{"formula": "In2BP2Sb", "sg": "P3m1", "xc": "PBEsol+D3(BJ)", "average volume per atom [Å³/atom]": 22.1}
{"formula": "K2HfTeO6", "sg": "Fm-3m", "case": "uniaxially strained by -2.4% along [001]", "xc": "B3PW91", "theoretical VBM–CBM gap [eV]": 4.62}
{"formula": "Sn3AsO4F3", "sg": "R3", "xc": "r²SCAN", "remark": "without LO-TO splitting", "highest phonon wavenumber at q = 0 (without LO–TO splitting) [cm⁻¹]": 847}
{"formula": "SrPd2In5", "sg": "Immm", "xc": "HSE03", "DOS near EF (about ±0.2 eV) [states/eV per atom]": 0.293}